Calculated properties

formula	space group	case	theory	remark	formation energy [eV]
ScBiO3	P-1	neutral Sc-on-Bi antisite, 30-atom cell, from the pure elements	DFT-PBEsol	-	-5.12
BaInGe	P3m1	neutral C interstitial, 27-atom cell, from the pure elements	DFT-r2SCAN	-	2.95
half-Heusler TiPdGe	-	neutral Ge vacancy (VGe), 48-atom cell, chemical potentials of the pure elements	MACE-MPA-0 (machine-learned potential)	-	2.65
Ni6AuCu2Sn3	I4/mmm	neutral Ni vacancy (8-fold site), 24-atom cell, from the pure elements	r²SCAN+rVV10	-	0.17
In$_{2}$Ga$_{3}$AlAs$_{6}$	P2, no. 3	neutral As vacancy (VAs) (next to 2 Ga and 2 In), 24-atom cell, chemical potentials of the pure elements	PET-OMat-S (machine-learned potential)	-	2.18
Ca$_{2}$AuO$_{2}$Br	R-3m, no. 166	neutral Au-on-Br antisite (AuBr), 24-atom cell, chemical potentials of the pure elements	SCAN+rVV10	doubtful: it includes the strain energy of another functional's geometry	3.51
Y$_{2}$MnSnO$_{6}$	R3, no. 146	neutral O vacancy (VO) (site 2 of 2), 40-atom cell, chemical potentials of the pure elements	DFT-HSE06	doubtful: it includes the strain energy of another functional's geometry	5.21
Ba$_{2}$YB$_{2}$O$_{6}$Cl	P2$_{1}$/m, no. 11	neutral Ba vacancy (VBa) (15-fold site), 48-atom cell, chemical potentials of the pure elements	DFT-r2SCAN	-	10.00
Rb$_{2}$AgPS$_{4}$	P-1, no. 2	neutral Rb vacancy (VRb) (7-fold site), 32-atom cell, chemical potentials of the pure elements	optB88-vdW	doubtful: it includes the strain energy of another functional's geometry	3.99
ZnP$_{2}$O$_{4}$H$_{4}$	Pmma, no. 51	neutral H vacancy (VH) (site 1 of 2), 44-atom cell, chemical potentials of the pure elements	PET-OMat-S+D3(BJ) (machine-learned potential)	-	1.69
YHf2Zr3N6	P-1	neutral N interstitial, 36-atom cell, from the pure elements	DFT-PBEsol	-	2.67
Rb$_{2}$MnI$_{6}$	Fm-3m, no. 225	neutral native Rb interstitial (Rb$_{\mathrm{i}}$), 36-atom cell, chemical potentials of the pure elements	r²SCAN+rVV10	doubtful: it includes the strain energy of another functional's geometry	-2.64
Na$_{2}$HgBr$_{4}$	Cmmm, no. 65	neutral Hg-on-Na antisite (HgNa), 28-atom cell, chemical potentials of the pure elements	MACE-MPA-0 (machine-learned potential)	-	2.98
HfTiInN	P-3m1, no. 164	neutral Hf-on-Ti antisite (HfTi), 32-atom cell, chemical potentials of the pure elements	DFT-r2SCAN	-	0.21
LaAlGeO5	C2/c	neutral vacant O site (Va_{O}) (next to 2 Al), 32-atom supercell, elemental reference states	r²SCAN+rVV10	-	7.12
Rh2CuAl8	C2/m	neutral Cu-on-Rh antisite, 33-atom cell, from the pure elements	optB86b-vdW	doubtful: it includes the strain energy of another functional's geometry	1.92
USbBi	P4/nmm, no. 129	neutral Bi vacancy (VBi), 24-atom cell, chemical potentials of the pure elements	PET-OMat-S (machine-learned potential)	-	0.92
CdHgSSe	Cm	neutral S vacancy (site 4 of 4), 32-atom cell, from the pure elements	DFT-HSE06	-	1.96
Pt3Pd3Ge2Si	P3	neutral Si-on-Ge antisite (3-fold site), 27-atom cell, from the pure elements	PET-OMat-S (machine-learned potential)	-	-0.55
Zr$_{4}$N$_{3}$	R3m, no. 160	neutral N vacancy (VN) (site 1 of 3), 28-atom host supercell, Zr-rich regime	DFT (LDA)	doubtful: it includes the strain energy of another functional's geometry	0.21
TiTaPt$_{2}$Al$_{4}$	Pmm2, no. 25	neutral Al vacancy (VAl) (site 2 of 4), 32-atom cell, chemical potentials of the pure elements	DFT-PBEsol	-	2.31
CsRbLa2O4	P-6m2	neutral O vacancy (site 1 of 2), 32-atom cell, from the pure elements	r²SCAN+D4	-	6.87
ordered Mg$_{0.25}$Cd$_{0.125}$Zn$_{0.625}$O	R3m, no. 160	neutral Mg-on-Zn antisite (MgZn) (site 2 of 5), 48-atom cell, chemical potentials of the pure elements	DFT-HSE06	-	-2.30
Ti2TaMo6	C2/m	neutral Ti vacancy, 27-atom cell, from the pure elements	PET-OMat-S (machine-learned potential)	-	3.01
Cs$_{4}$HClBr$_{2}$	P2/m, no. 10	neutral Br-on-Cl antisite (BrCl), 32-atom cell, chemical potentials of the pure elements	PET-OMat-S (machine-learned potential)	-	0.46
CaMo$_{6}$Te$_{6}$	P-6, no. 174	neutral Te vacancy (VTe) (site 2 of 2), 26-atom cell, chemical potentials of the pure elements	vdW-DF3-opt1	-	2.62
MnZn$_{2}$O$_{3}$	Cc, no. 9	neutral H in an interstitial position (H$_{\mathrm{i}}$), 36-atom cell, chemical potentials of the pure elements	DFT-PBEsol	doubtful: it relaxed to a cell whose proportions differ from the given one's by over 8%	1.05
Y8ZnTe4Se3	R-3m	neutral Zn-on-Y antisite (next to 2 Se, 3 Te and 1 Zn), 32-atom cell, from the pure elements	DFT-HSE06	doubtful: it includes the strain energy of another functional's geometry	2.11
Au$_{2}$Ag	I4$_{1}$/amd, no. 141	neutral Ag vacancy (VAg), 24-atom host supercell, Au-rich regime	DFT-HSE06	doubtful: it includes the strain energy of another functional's geometry	0.63
CsAgZrF$_{6}$	P312, no. 149	neutral H in an interstitial position (H$_{\mathrm{i}}$), 27-atom cell, chemical potentials of the pure elements	DFT-PBEsol	-	1.23
Mg2Cd2HgTe5	C2	neutral Te-on-Cd antisite, 30-atom cell, from the pure elements	DFT-PBEsol	-	2.13
Sc$_{2}$IrBiO$_{8}$	Cmmm, no. 65	neutral Bi-on-Sc antisite (BiSc), 24-atom cell, chemical potentials of the pure elements	DFT-PBEsol	not the ground state; doubtful	6.45